{"compound": "Ba4NBr3", "space_group": "Pmn2_1", "method": "r2SCAN+rVV10", "mean Bader basin volume V_Bader of Ba [Å^3]": 34.6, "mean Bader basin volume V_Bader of N [Å^3]": 25.2, "mean Bader basin volume V_Bader of Br [Å^3]": 43.0}